DFT results

crystal; case; method; remark; result
one Pt atom on free-standing pristine monolayer h-BN; where it lands; r2SCAN+rVV10; this method missed its lab check; out-of-plane distance from the center plane of the sheet 2.01 angstrom
one Ar atom on free-standing graphene with a six-atom hole (one ring); at the bottom of the physisorption potential well; r2SCAN+rVV10; -; "vertical distance from the central plane of the sheet 2.27 angstrom; in-plane distance from the defect centre 0.03 angstrom; partial charge on Ar (Bader) -0.01 e; minimum interatomic distance d_min between guest argon and the sheet's carbon 3.68 angstrom; maximum atomic displacement in the sheet 0.01 angstrom; total m_spin 0.00 μB"
one rhodium atom on free-standing monolayer 1H-WS2 with one tungsten vacancy; transition state for permeation through the layer; r2SCAN+rVV10; -; "out-of-plane distance from the center plane of the sheet 2.03 angstrom; atoms-in-molecules (AIM) charge on Rh 0.39 e; Hirshfeld spin moment of Rh 0.66 μB; N↑ − N↓ 1 μB; shortest Rh-S distance 2.18 angstrom; structural deformation energy of the sheet 0.62 eV"
one Sn atom on free-standing graphene with a divacancy; at the transition state for passing through; r2SCAN+rVV10; the highest hop lies on one face, not in the crossing; "out-of-plane distance from the center plane of the sheet 1.84 angstrom; atoms-in-molecules (AIM) charge on Sn 1.02 e; Hirshfeld spin moment of Sn 0.00 μB; N↑ − N↓ 0 μB; shortest Sn-C distance 2.38 angstrom; structural deformation energy of the sheet 0.95 eV"
single Na adatom on suspended graphene with one C vacancy, biaxially stretched by 6%; transition state for permeation through the layer; r2SCAN+rVV10; the saddle is unconfirmed; "out-of-plane distance from the center plane of the sheet 0.02 angstrom; atoms-in-molecules (AIM) charge on Na 0.81 e; Hirshfeld spin moment of Na 0.09 μB; N↑ − N↓ 1 μB; shortest Na-C distance 2.01 angstrom; structural deformation energy of the sheet 1.13 eV"
Co adatom on a free-standing 1T-HfS2 monolayer with a nearest-neighbour S divacancy across the layer, one vacancy in the top and one in the bottom face; at the site where it adsorbs; r2SCAN+rVV10; this method missed its lab check; out-of-plane distance from the center plane of the sheet 1.01 angstrom
one chromium atom on an unsupported, defect-free monolayer of 1H-MoTe2; at its most stable site; r2SCAN+rVV10; -; "out-of-plane distance from the center plane of the sheet 0.00 angstrom; atoms-in-molecules (AIM) charge on Cr 0.62 e; Hirshfeld spin moment of Cr 1.95 μB; N↑ − N↓ 2 μB; shortest Cr-Mo distance 2.43 angstrom; shortest Cr-Te distance 2.69 angstrom"
one Y atom on free-standing monolayer 1H-MoS2 with three empty S columns about one ring; at the transition state for passing through; r2SCAN+rVV10; -; "out-of-plane distance from the center plane of the sheet 0.15 angstrom; atoms-in-molecules (AIM) charge on Y 1.27 e; Hirshfeld spin moment of Y 0.05 μB; N↑ − N↓ 1 μB; shortest Y-Mo distance 2.29 angstrom; shortest Y-S distance 2.98 angstrom"
Ir adatom (single atom) on defect-free freestanding graphene; at the site where it adsorbs; r2SCAN+rVV10; this method missed its lab check; out-of-plane distance from the center plane of the sheet 2.06 angstrom
one Fe atom on free-standing monolayer h-BN with a single B vacancy whose 3 rim atoms are replaced by O; at the transition state for passing through; r2SCAN+rVV10; -; "out-of-plane distance from the center plane of the sheet 0.00 angstrom; atoms-in-molecules (AIM) charge on Fe 0.64 e; Hirshfeld spin moment of Fe 2.11 μB; N↑ − N↓ 2 μB; shortest Fe-O distance 1.87 angstrom; shortest Fe-B distance 2.05 angstrom"
one sodium atom on an unsupported, defect-free monolayer of 1H-MoTe2; transition state for permeation through the layer; r2SCAN+rVV10; -; "out-of-plane distance from the center plane of the sheet 1.30 angstrom; atoms-in-molecules (AIM) charge on Na 0.77 e; Hirshfeld spin moment of Na 0.01 μB; N↑ − N↓ 1 μB; shortest Na-Te distance 2.57 angstrom; shortest Na-Mo distance 2.85 angstrom"
Au on free-standing 1L h-BN with a V_B under +6% biaxial strain (tensile); at the site where it adsorbs; r2SCAN+rVV10; this method missed its lab check; out-of-plane distance from the center plane of the sheet 0.81 angstrom